Computed values

Calculations on interstitial H at the (110) twin boundary in monoclinic HfO2 (charge +1, one solute atom per 1.15 nm²) with DD-PBE0 (remark: not checked against measurements; no finite-size charge correction) yield a segregation energy at the most stable site, relative to an interstitial site in bulk HfO2 (negative = favourable) of -0.26 eV.